Calculated properties

## amorphous HfO2 with 6.7 OH per nm², inhibitor layer of FC6H4NH2 (bound by FC6H4NH2 + OH* → C6H5NF* + H2O), 1.19 nm² cell
HSE06-D3(BJ)//r2SCAN+rVV10 results
remark: r2SCAN+rVV10 missed its lab check on layers' densities and losses; one patch of a glass that a learned potential made
reaction energy per added molecule (from 0 to 0.8 per nm²): 0.04 eV

## Ru(10-10) (clean surface), inhibitor layer of butanethiol (bound by BuSH → C4H9S* + ½ H2), A = 0.92 nm² per cell
r2SCAN+rVV10 results
remark: this method missed its lab check on layers' densities and losses; its electronic state is in doubt
reaction energy per added molecule (from 0 to 1.1 per nm²): -2.80 eV

## clean TiN(100) surface, inhibitor layer of p-toluidine (bound by toluidine → C7H8N* + ½ H2), A = 1.78 nm² per cell
r2SCAN+rVV10 results
remark: this method missed its lab check on layers' densities and losses
reaction energy per added molecule (from 0 to 0.6 per nm²): -1.39 eV

## bare W(110), inhibitor layer of pinacolborane (bound by HBpin → BC6H12O2* + ½ H2), 1.48 nm² cell
r2SCAN+rVV10 results
remark: this method missed its lab check on layers' densities and losses
reaction energy per added molecule (from 0 to 0.7 per nm²): -1.47 eV

## distorted cubic TaN(100), bare, inhibitor layer of aniline (bound by aniline → C6H6N* + ½ H2), A = 1.54 nm² per cell
r2SCAN+rVV10 results
remark: this method missed its lab check on layers' densities and losses; its electronic state is in doubt
reaction energy per added molecule (from 0 to 0.6 per nm²): -1.86 eV

## bare Mo(110), inhibitor layer of hexanethiol (bound by HexSH → C6H13S* + ½ H2), 1.54 nm² cell
RPBE//r2SCAN+rVV10 results
remark: r2SCAN+rVV10 missed its lab check on layers' densities and losses
reaction energy per added molecule (from 0 to 0.7 per nm²): -1.56 eV